Simulation summary

B2 AuZn in Pm-3m, at 4 GPa
functional: DFT (PBEsol)
lattice constant a: 3.102 Å
density: 14.60 g/cm³
mean distance to the nearest neighbour: 2.686 Å
shortest distance from Zn to its first shell of neighbours: 2.686 Å
longest distance from Zn to its first shell of neighbours: 2.686 Å
change in volume: -2.598 %
experimental value: AuZn (B2 (CsCl type), Pm-3m) at ambient pressure: a = 3.146 Å

SnSi2CGe2 in P3m1
functional: DFT (PBEsol)
lattice constant a: 3.679 Å
lattice constant c: 19.57 Å
density: 4.807 g/cm³
mean distance to the nearest neighbour: 2.258 Å

InGaAlSb3 in Imm2, -1% biaxial strain in the (100) plane
functional: DFT (PBEsol)
lattice constant a: 4.465 Å
lattice constant b: 4.397 Å
lattice constant c: 18.51 Å
density: 5.271 g/cm³
mean distance to the nearest neighbour: 2.676 Å
shortest distance from Al to its first shell of neighbours: 2.654 Å

Ga2Al3 in C2/m, -3.6% biaxial strain in the (001) plane
functional: DFT (PBE)
lattice constant a: 9.155 Å
lattice constant b: 2.839 Å
lattice constant c: 7.243 Å
density: 4.316 g/cm³
mean distance to the nearest neighbour: 2.763 Å
shortest distance from Ga to its first shell of neighbours: 2.757 Å

HgSnN2 in R3m, -1.2% uniaxial strain along [11-20]
functional: DFT (PBEsol)
lattice constant a: 3.577 Å
lattice constant c: 17.71 Å
density: 8.898 g/cm³
mean distance to the nearest neighbour: 2.102 Å
shortest distance from N to its first shell of neighbours: 2.019 Å
longest distance from N to its first shell of neighbours: 2.363 Å

ScGe2TaO6 in Fm-3m, at 16 GPa
functional: DFT (PBE)
lattice constant a: 7.827 Å
density: 6.472 g/cm³
mean distance to the nearest neighbour: 2.103 Å
shortest distance from Ta to its first shell of neighbours: 1.930 Å
longest distance from Ta to its first shell of neighbours: 1.930 Å
change in volume: -7.954 %

TiW2MoS8 in P3m1, -1.5% uniaxial strain along [11-20]
functional: PBE+D3(BJ)
lattice constant a: 3.180 Å
lattice constant c: 24.03 Å
density: 6.119 g/cm³
mean distance to the nearest neighbour: 2.399 Å
shortest distance from W to its first shell of neighbours: 2.404 Å
longest distance from W to its first shell of neighbours: 2.418 Å

ZrTaGe2 in Immm
functional: DFT (PBE)
lattice constant a: 3.810 Å
lattice constant b: 4.959 Å
lattice constant c: 7.694 Å
density: 9.538 g/cm³
mean distance to the nearest neighbour: 2.695 Å